First-principles data

bare α-quartz SiO2(0001), closed by siloxane bridges, band of the rock of CH3 bonded to N (the 3rd highest in wavenumber of 4 such; one mode per cell) at the reacting site after the step SiMe3(NMe2) → SiMe3* + NMe2*, 1.4 nm² cell by r2SCAN+rVV10 (remark: such values missed their lab check in r2SCAN+rVV10; the product may have lower forms) → harmonic wavenumber 1118 cm-1, harmonic wavenumber with D in place of H 855 cm-1